formula	system	theory	remark	result
amorphous oxide with a metal composition of In:Ga:Zn = 3:1:2	Zn atom (bonded to 4 O; to 5 O without the defect; 2.66 Å from the defect) at an O vacancy with one H 4.0 Å away (charge -1; as H on metal; the missing O was bonded to 2 In and 2 Zn; the metals nearest to the vacant site are In at 1.3 Å, In at 1.7 Å, In at 2.8 Å, Zn at 3.8 Å and Ga at 3.8 Å)	HSE06 on r2SCAN geometries	such values missed their lab check; a learned potential made the glass; metals trap two of the electrons, and in HSE06 such forms are almost never as stable as charge +1	nuclear quadrupole coupling constant C_Q of ⁶⁷Zn -15.3 MHz
amorphous oxide with a metal composition of In:Ga:Zn = 1:3:6	Zn atom (bonded to 3 O; to 4 O without the defect; 2.01 Å from the defect) at an O vacancy holding one H (charge -1; as H on metal; the missing O was bonded to 1 Ga and 3 Zn; nearest metals Zn at 1.5 Å, Ga at 1.7 Å, Zn at 2.0 Å, Zn at 2.3 Å and Ga at 3.4 Å)	LAK on r2SCAN geometries	such values missed their lab check; a learned potential made the glass; metals trap two of the electrons, and in HSE06 such forms are almost never as stable as charge +1	nuclear quadrupole coupling constant C_Q of ⁶⁷Zn -16.7 MHz
amorphous oxide with a metal composition of In:Ga:Zn = 3:2:1	Zn atom (bonded to 4 O; 2.98 Å from the defect) at interstitial H (charge +1; as a hydroxyl; nearest metals Ga at 2.5 Å, In at 2.6 Å, In at 2.7 Å, In at 2.8 Å and In at 2.8 Å)	r²SCAN	such values missed their lab check; a learned potential made the glass	nuclear quadrupole coupling constant C_Q of ⁶⁷Zn 23.2 MHz; quadrupole asymmetry parameter η 0.65
amorphous InGaZnO4 (cooled at 3 K/ps)	Zn atom (neighbours O at 1.89, 2.00 and 2.07 Å; H at 1.56 Å; nearest metal Zn at 2.71 Å; 1.56 Å from the defect) at an O vacancy holding one H (charge -1; as H on metal; the missing O was bonded to 2 In and 1 Zn; nearest metals In at 1.8 Å, In at 1.9 Å, Zn at 2.2 Å, Ga at 3.3 Å and Zn at 3.5 Å)	r²SCAN	such values missed their lab check; a learned potential made the glass; it may ionize in a larger cell; metals trap two of the electrons, and in HSE06 such forms are almost never as stable as charge +1; the sign means little, as η is near 1	nuclear quadrupole coupling constant C_Q of ⁶⁷Zn -19.7 MHz; quadrupole asymmetry parameter η 0.92
amorphous Ga-Zn oxide (Ga:Zn = 1:1)	Zn atom (bonded to 4 O at 1.90 to 2.21 Å), defect-free, quenched sample 5	r²SCAN	such values missed their lab check; a learned potential made the glass	nuclear quadrupole coupling constant C_Q of ⁶⁷Zn -22.7 MHz; quadrupole asymmetry parameter η 0.88
amorphous In-Ga-Zn oxide (In:Ga:Zn = 1:3:2)	Zn atom (bonded to 4 O at 1.92 to 2.15 Å), defect-free, quenched sample 6	r²SCAN	such values missed their lab check; a learned potential made the glass; the sign means little, as η is near 1	nuclear quadrupole coupling constant C_Q of ⁶⁷Zn 23.7 MHz; quadrupole asymmetry parameter η 0.97
non-crystalline Ga-Zn oxide of metal composition Ga:Zn = 1:5	Zn atom (neighbours O at 1.90, 1.94, 1.98 and 2.11 Å; nearest metal Zn at 2.92 Å; 2.33 Å from the defect) at interstitial H (charge +1; as a hydroxyl; nearest metals Zn at 2.3 Å, Zn at 2.4 Å, Zn at 2.4 Å, Ga at 2.6 Å and Zn at 3.1 Å)	HSE06 on r2SCAN geometries	such values missed their lab check; a learned potential made the glass; includes a lasting rearrangement of the glass	nuclear quadrupole coupling constant C_Q of ⁶⁷Zn 22.0 MHz; quadrupole asymmetry parameter η 0.79
amorphous Ga-Zn oxide (Ga:Zn = 1:2)	Zn atom (neighbours O at 1.88, 1.95, 2.01 and 2.01 Å; nearest metal Zn at 2.89 Å; 2.44 Å from the defect) at interstitial H (charge +1; as a hydroxyl; nearest metals Zn at 2.4 Å, Zn at 2.4 Å, Zn at 2.4 Å, Ga at 2.6 Å and Zn at 2.8 Å)	r²SCAN	such values missed their lab check; a learned potential made the glass; includes a lasting rearrangement of the glass	nuclear quadrupole coupling constant C_Q of ⁶⁷Zn 21.2 MHz; quadrupole asymmetry parameter η 0.75
amorphous oxide with a metal composition of In:Ga:Zn = 1:1:2	Zn atom (bonded to 4 O; to 5 O without the defect; 2.70 Å from the defect) at an O vacancy holding one H (charge +1; as H on metal; the missing O was bonded to 2 In and 2 Zn; nearest metals Zn at 1.7 Å, In at 2.2 Å, In at 2.5 Å, Zn at 2.7 Å and Ga at 3.2 Å)	HSE06 on r2SCAN geometries	such values missed their lab check; a learned potential made the glass	nuclear quadrupole coupling constant C_Q of ⁶⁷Zn 19.9 MHz
non-crystalline In-Zn oxide of metal composition In:Zn = 1:5	Zn atom (bonded to 4 O at 1.93 to 2.28 Å), melt-quench model no. 4, without defects	r²SCAN	such values missed their lab check; a learned potential made the glass	nuclear quadrupole coupling constant C_Q of ⁶⁷Zn 25.0 MHz; quadrupole asymmetry parameter η 0.28
amorphous oxide with a metal composition of In:Ga:Zn = 1:4:1	Zn atom (bonded to 5 O; 3.87 Å from the defect) at an O vacancy holding one H (charge -1; as H on metal; the missing O was bonded to 1 In and 2 Ga; nearest metals In at 1.7 Å, Ga at 1.9 Å, Ga at 1.9 Å, Ga at 3.2 Å and Ga at 3.6 Å)	r²SCAN	such values missed their lab check; a learned potential made the glass; metals trap two of the electrons, and in HSE06 such forms are almost never as stable as charge +1	nuclear quadrupole coupling constant C_Q of ⁶⁷Zn 18.3 MHz; quadrupole asymmetry parameter η 0.48
amorphous oxide with a metal composition of In:Ga:Zn = 5:1:3	Zn atom (neighbours O at 1.95, 1.99, 2.01 and 2.01 Å; nearest metal In at 3.07 Å; 2.89 Å from the defect) at an O vacancy (charge +2; the missing O was bonded to 2 In and 1 Ga; nearest metals In at 1.4 Å, In at 2.5 Å, Zn at 2.9 Å, Ga at 3.0 Å and Zn at 3.3 Å)	LAK on r2SCAN geometries	such values missed their lab check; a learned potential made the glass; includes a lasting rearrangement of the glass	nuclear quadrupole coupling constant C_Q of ⁶⁷Zn -13.5 MHz; quadrupole asymmetry parameter η 0.65
amorphous oxide with a metal composition of In:Ga:Zn = 2:1:3	Zn atom (bonded to 4 O; 2.92 Å from the defect) at an O vacancy with two H 3.6 and 3.9 Å away (charge +2; as one H on metal and a hydroxyl; the missing O was bonded to 1 In and 3 Zn; the metals nearest to the vacant site are Zn at 1.7 Å, Zn at 2.2 Å, Zn at 2.2 Å, In at 2.5 Å and Zn at 3.0 Å)	HSE06 on r2SCAN geometries	such values missed their lab check; a learned potential made the glass	nuclear quadrupole coupling constant C_Q of ⁶⁷Zn -18.4 MHz
non-crystalline In-Zn oxide of metal composition In:Zn = 1:2	Zn atom (bonded to 4 O; 3.77 Å from the defect) at an O vacancy with two H 4.1 and 4.2 Å away (charge 0; as two H on metals; the missing O was bonded to 4 In; the metals nearest to the vacant site are In at 2.3 Å, In at 2.6 Å, In at 2.6 Å, In at 2.8 Å and Zn at 3.0 Å)	HSE06 on r2SCAN geometries	such values missed their lab check; a learned potential made the glass	nuclear quadrupole coupling constant C_Q of ⁶⁷Zn -13.1 MHz
amorphous oxide with a metal composition of In:Ga:Zn = 1:1:4	Zn atom (bonded to 4 O at 1.91 to 2.05 Å), melt-quench model no. 5, without defects	r²SCAN	such values missed their lab check; a learned potential made the glass	nuclear quadrupole coupling constant C_Q of ⁶⁷Zn -16.7 MHz; quadrupole asymmetry parameter η 0.30
amorphous In-Ga-Zn oxide (In:Ga:Zn = 3:1:1)	Zn atom (bonded to 5 O; 3.93 Å from the defect) at an O vacancy (charge 0; the missing O was bonded to 2 In and 2 Zn; nearest metals In at 1.6 Å, In at 1.8 Å, Zn at 2.3 Å, Zn at 2.5 Å and Zn at 3.2 Å)	HSE06 on r2SCAN geometries	such values missed their lab check; a learned potential made the glass; includes a lasting rearrangement of the glass	nuclear quadrupole coupling constant C_Q of ⁶⁷Zn -16.4 MHz
amorphous oxide with a metal composition of In:Ga:Zn = 2:1:2	Zn atom (bonded to 4 O at 1.91 to 2.00 Å) (the lower in coupling of 2 such), melt-quench model no. 5, without defects	r²SCAN	such values missed their lab check; a learned potential made the glass	nuclear quadrupole coupling constant C_Q of ⁶⁷Zn -18.3 MHz; quadrupole asymmetry parameter η 0.33
non-crystalline Ga-Zn oxide of metal composition Ga:Zn = 2:1	Zn atom (bonded to 4 O and 1 H; to 5 O without the defect; 1.92 Å from the defect) at an O vacancy holding two H (charge +2; as one H on metal and a hydroxyl; the missing O was bonded to 2 Ga and 1 Zn; nearest metals Ga at 1.7 Å, Zn at 2.0 Å, Ga at 2.5 Å, Zn at 2.9 Å and Ga at 3.1 Å)	r²SCAN	such values missed their lab check; a learned potential made the glass; includes a lasting rearrangement of the glass	nuclear quadrupole coupling constant C_Q of ⁶⁷Zn 22.3 MHz; quadrupole asymmetry parameter η 0.55
non-crystalline In-Zn oxide of metal composition In:Zn = 1:3	Zn atom (bonded to 4 O at 1.94 to 2.05 Å) (the higher in coupling of 2 such), melt-quench model no. 5, without defects	HSE06 on r2SCAN geometries	such values missed their lab check; a learned potential made the glass	nuclear quadrupole coupling constant C_Q of ⁶⁷Zn 15.5 MHz
amorphous oxide with a metal composition of In:Ga:Zn = 5:1:6	Zn atom (bonded to 3 O; to 4 O without the defect; 1.63 Å from the defect) at an O vacancy (charge 0; the missing O was bonded to 1 In, 1 Ga and 2 Zn; nearest metals Ga at 1.4 Å, Zn at 1.6 Å, Zn at 1.7 Å, In at 2.7 Å and Zn at 3.3 Å)	HSE06 on r2SCAN geometries	such values missed their lab check; a learned potential made the glass	nuclear quadrupole coupling constant C_Q of ⁶⁷Zn 18.6 MHz
non-crystalline In-Zn oxide of metal composition In:Zn = 1:1	Zn atom (bonded to 4 O at 1.98 to 2.09 Å), melt-quench model no. 6, without defects	r²SCAN	such values missed their lab check; a learned potential made the glass	nuclear quadrupole coupling constant C_Q of ⁶⁷Zn 25.1 MHz; quadrupole asymmetry parameter η 0.64
amorphous oxide with a metal composition of In:Ga:Zn = 1:2:1	Zn atom (bonded to 4 O; 3.99 Å from the defect) at an O vacancy holding one H (charge -1; as H on metal; the missing O was bonded to 1 In, 1 Ga and 1 Zn; nearest metals Ga at 1.6 Å, Zn at 1.7 Å, In at 2.5 Å, Zn at 3.2 Å and Ga at 3.2 Å)	LAK on r2SCAN geometries	such values missed their lab check; a learned potential made the glass; metals trap two of the electrons, and in HSE06 such forms are almost never as stable as charge +1	nuclear quadrupole coupling constant C_Q of ⁶⁷Zn -20.9 MHz
amorphous oxide with a metal composition of In:Ga:Zn = 10:1:1	Zn atom (bonded to 4 O and 1 H; to 5 O without the defect; 1.87 Å from the defect) at an O vacancy with one H 3.6 Å away (charge -1; as H on metal; the missing O was bonded to 3 In and 1 Zn; the metals nearest to the vacant site are In at 1.7 Å, In at 2.0 Å, In at 2.3 Å, In at 3.5 Å and In at 3.9 Å)	HSE06 on r2SCAN geometries	such values missed their lab check; a learned potential made the glass; it may ionize in a larger cell; metals trap two of the electrons, and in HSE06 such forms are almost never as stable as charge +1	nuclear quadrupole coupling constant C_Q of ⁶⁷Zn 12.5 MHz